First-principles data

Calculations on monoclinic Br6CsK4Rb in C2/m with PBEsol yield a calculated band gap of 4.26 eV.
Calculations on tetragonal AlCoCu in I4mm (+1.5% uniaxial strain along [100]) with LDA yield a density of states within about 0.2 eV of the Fermi level of 0.484 states/eV per atom and a mean Fermi velocity of 3.877 10⁵ m/s.
Calculations on Pt3Si in C2/m (-1.5% biaxial strain in the (001) plane) with r2SCAN yield a volume of 14.7 Å³/atom.
With r2SCAN, we obtain for rhombohedral Cu3NO3Se in R3c a volume of 12.9 Å³/atom.
Calculations on hexagonal Cu7Rh in P-6m2 (at 5 GPa) with r2SCAN yield a change in volume of -3.162 %.
Calculations on tetragonal As4Hf2Ni4Zr in I-42m (on the lattice of Hf2ZrNi4Sb4) with HSE06 yield a calculated band gap of 0.83 eV.
Calculations on monoclinic C4V2WZr in C2/m with PBEsol yield an elastic Debye temperature of 720.4 K.
With PBEsol, we obtain for rhombohedral Cu3IrY2 in R-3m (on the lattice of Y2IrNi3) a density of states within about 0.2 eV of the Fermi level of 0.603 states/eV per atom.
Calculations on AgAlGeO4 in I-4 (-2.4% biaxial strain in the (001) plane) with SCAN yield a hole mass (harmonic mean over directions) of 3.240 m_e.
Calculations on orthorhombic Al2Ni in Pnma with r2SCAN yield a density of states within about 0.4 eV of the Fermi level of 0.232 states/eV per atom.
With r2SCAN, we obtain for cubic CoRu7 in Fm-3m (-1.6% biaxial strain in the (001) plane) a density of states within about 0.2 eV of the Fermi level of 1.000 states/eV per atom, an energy relative to the unstrained cell of 11.87 meV/atom and a mean in-plane stress, positive in tension of -9.293 GPa.
With r2SCAN+D3(BJ), we obtain for monoclinic Mo2S2SeTe5W2 in Cm (-1.5% biaxial strain in the (001) plane) a hole mass (harmonic mean over directions) of 1.145 m_e, an energy relative to the unstrained cell of 6.336 meV/atom and a mean in-plane stress, positive in tension of -2.866 GPa.
With RPA@r2SCAN, we obtain for MgInF5 in Immm a formation energy of -3.08 eV/atom.
With PBEsol, we obtain for orthorhombic AlIn5P5Sb in Pmm2 (remark: doubtful: the gap is so narrow that the bands may be inverted) an electron effective mass of 0.05 m_e.
With r2SCAN+SOC, we obtain for hexagonal CuGaHf in P-62m a formation energy of -0.43 eV/atom.
Calculations on monoclinic AsSe in P21/c (+2% uniaxial strain along [010]) with HSE06+D3(BJ) yield a calculated smallest direct gap of 2.221 eV.
With PBEsol, we obtain for rhombohedral Mn3Ni5 in R-3m (at 2.5 GPa) a volume of 10.2 Å³/atom.
With revTPSS, we obtain for orthorhombic BaO6PbTi2 in Amm2 a hole mass (harmonic mean over directions) of 0.608 m_e.
Calculations on hexagonal Sc6Te2Zn in P-62m with PBEsol yield a calculated band gap of 0.00 eV.
With LDA, we obtain for hexagonal KS in P63/mmc (started as wurtzite) a density of states within about 0.2 eV of the Fermi level of 3.301 states/eV per atom and a mean Fermi velocity of 0.725 10⁵ m/s.
With HISS, we obtain for monoclinic Al5Cu4Rh in C2/m a volume of 14.0 Å³/atom.
Calculations on monoclinic CdO4TiV in Cm with r2SCAN yield a magnetic moment of 0.43 μB/atom.
Calculations on monoclinic Hf2PdSbTi4 in Pm with HSE06 yield a density of states within about 0.2 eV of the Fermi level of 0.643 states/eV per atom.
With r2SCAN, we obtain for monoclinic AlGa3InSb5 in Cm (+1.5% uniaxial strain along [1-100]) a longest distance from In to its first shell of neighbours of 2.826 Å and a mean transverse strain of -0.333 %.